First-principles data

HfNb2C3 in P-3m1
functional: DFT-PBEsol
DOS within ~0.2 eV of E_F: 0.305 states/eV per atom
Voigt–Reuss–Hill shear modulus: 211.1 GPa
polycrystalline Young's modulus (Hill): 511.5 GPa
elastic constant C11: 562.2 GPa
elastic constant C12: 137.9 GPa
elastic constant C13: 181.5 GPa

Pt6MoTi in P4/mmm
functional: HISS
DOS within ~0.2 eV of E_F: 0.342 states/eV per atom
DOS spin polarization near E_F: 64.42 %
highest spin magnetic moment among all atomic sites: 1.901 μB

TiHf2S2Se4 in C2/m
functional: rVV10
remark: doubtful: the gap is so narrow that the bands may be crossed or inverted
theoretical band gap: 0.10 eV

PtSnS4 in P-3m1
functional: rev-vdW-DF2
cell volume per atom: 20.8 A^3/atom